Crystal & Case & Method & Remark & Minimum Cl(molecule)–Hf(surface) distance [Å] & Minimum Hf(molecule)–O(surface) distance [Å] & Height of the precursor's Hf relative to the undisturbed layer's topmost non-H atom [Å] & sum of the Bader net atomic charges over the adsorbed molecule [e] \\
\hline
amorphous HfO$_{2}$ with 6.7 OH/nm² & HfCl4 adsorbed on a full inhibitor layer of 3-hexyne (bound by hexyne + H* → C6H11*; 2.5 per nm²), A = 1.19 nm² per cell & r2SCAN+rVV10 & one patch of a glass that a learned potential made & 2.79 & 2.15 & -2.5 & -0.13 \\